{"compound": "O-site vacancy in amorphous quaternary In–Al–Zn–O, In:Al:Zn = 3:1:2", "method": "DD-PBE0", "remark": "a learned potential made the glass; not checked against measurements", "standard deviation across sites of the minimum activation energy for a single vacancy jump, in the +2 charge state [eV]": 0.23}